DFT results

[DFT (r2SCAN)] InP (space group F-43m), perfect screw dislocation, Burgers vector 1/2⟨110⟩, line along ⟨110⟩, lowest core structure found, dipole array with cores 20 Å apart (remark: not checked against measurements): minimum bond angle at the core = 88 degrees, θ_max at the core = 129 degrees, (ΔV/V_bulk)_min of the atomic Voronoi cells at the core = -5.7 %, maximum change in atomic Voronoi volume relative to bulk at the dislocation core = 9.8 %